Calculated properties

| crystal | system | method | remark | result |
|---|---|---|---|---|
| bare tungsten(110) | reaction C3H7O* → C3H7* + O* at a full inhibitor layer of isopropanol (bound by iPrOH → C3H7O* + ½ H2; 4.0 per nm²), 1.48 nm² cell | r²SCAN+rVV10 | an unconfirmed saddle; its electronic state is in doubt | Bader charge of the reacting W atom at the transition state 0.13 e; Bader charge of the reacting C atom at the transition state 0.04 e; Bader charge of the reacting O atom at the transition state -1.15 e |
| bare W-terminated WC(0001) | reaction Ru(tmm)(CO)3 → Ru(tmm)(CO)2* + CO* (Ru(tmm)(CO)3 = tricarbonyl(trimethylenemethane)ruthenium) at a full inhibitor layer of aniline (bound by aniline → C6H6N* + ½ H2; 3.4 per nm²), less one molecule per cell,, 0.88 nm² cell | r²SCAN+rVV10 | a spectator ligand has slipped on or left its metal; the layer has a lower form | Bader charge of the reacting W atom at the transition state 1.30 e; Bader charge of the reacting Ru atom at the transition state 0.90 e; Bader charge of the reacting C atom at the transition state -0.35 e |